Simulation summary

* the aqueous equilibrium [WO2(H2PO4)(OH)(H2O)2] ⇌ [WO2(HPO4)(OH)(H2O)2]⁻ + H⁺, ligand, in any protonation state: phosphate: PBE0-D3(BJ)/SMD//B3LYP-D4 with no outer waters and a literature proton hydration energy (remark: the same calculation in ωB97M-V/SMD missed its lab check; the method's mean absolute error on like measurements is 4.1 log units) pKa at 25 °C -0.1
* quartz (SiO$_2$) [P3$_2$21, No. 154], C substitutional on Si (C$_{Si}$), charge -1, spin 1/2, about C1 symmetry, nucleus: Si with 4 O at 1.61 to 1.63 Å, 2.63 Å from the atom with the most spin: r2SCAN on HSE06 geometries (remark: this charge is never the stable one) net spin on the atom (in its Voronoi cell) 0.005 electrons
* amorphous In-Zn oxide (In:Zn = 1:5), O atom (neighbours Zn at 1.93 Å (which has 4 O), Zn at 1.95 Å (3 O), In at 2.01 Å (5 O); 2.89 Å from the defect) at an O vacancy holding one H (charge +1; as H on metal; the missing O was bonded to 4 Zn; nearest metals Zn at 1.8 Å, Zn at 1.8 Å, Zn at 2.4 Å, Zn at 2.9 Å and Zn at 3.1 Å): HSE06 ΔSCF on r2SCAN geometries (remark: not checked against measurements; a learned potential made the glass; without the cell's charged background, about 0.2 eV higher per unit of positive charge) core-level O 1s binding-energy shift (relative to its element's mean in the defect-free film) -0.88 eV
* O vacancy in the near-interface region of crystalline monoclinic HfO$_2$(001) on amorphous SiO$_2$, 5.9 Å into the monoclinic HfO2 from interface 1, total charge 0, reaction: among the atoms of the O vacancy + H2, a step that breaks Hf-H, Hf-H and Hf-H and forms Hf-H and Hf-H: HISS (remark: one path at one site in one model; a more direct path may be much lower; not checked against measurements) forward barrier 0.27 eV, reverse barrier 0.15 eV